DFT results

We ran optB88-vdW on Ca substituting for Mg in MgRhSb (space group F-43m) (1 in 8) and found that its density of states within about 0.4 eV of the Fermi level is 0.638 states/eV per atom.
We ran DFT-LDA on an In dopant on a Sn site (site 1 of 2) in monoclinic HgSn₄Cd₃Te₈ (space group C2/m) (1/8 substitution) and found that its density of states within about 0.4 eV of the Fermi level is 0.311 states/eV per atom.
We ran DFT-LDA on tetragonal AgAuHf (space group P4/nmm) and found that its density of states within about 0.4 eV of the Fermi level is 0.410 states/eV per atom.
We ran HSE06 hybrid DFT on TaPtSe2Te2 (space group P-3m1) and found that its density of states within about 0.4 eV of the Fermi level is 0.284 states/eV per atom.
When monoclinic MnCuSrSe₃ (space group P2₁/m) is calculated with PBEsol+SOC, the density of states within about 0.4 eV of the Fermi level is 0.398 states/eV per atom, the largest spin moment on one atom is 3.673 μB and the largest orbital moment on one atom, in size is 0.027 μB.
When neutral vanadium on the P site (9-fold site) in hexagonal V₆HfP₄ (space group P6̄m2) (periodic cell with 33 atoms) is calculated with GGA-PBEsol (remark: doubtful: the average over energy may be far from the value at the Fermi level itself, and can even change the other way), the density of states within about 0.4 eV of the Fermi level is 0.902 states/eV per atom.
We ran DFT-LDA on Ge substituting for Pb in Ti6Pb2O (space group P-3m1) (1 in 6) and found that its density of states within about 0.4 eV of the Fermi level is 1.021 states/eV per atom.
We ran HSE06 hybrid DFT on La substituting for Ba in cubic perovskite BaMoO3 (space group Pm-3m) (1 in 8) and found that its density of states within about 0.4 eV of the Fermi level is 0.313 states/eV per atom.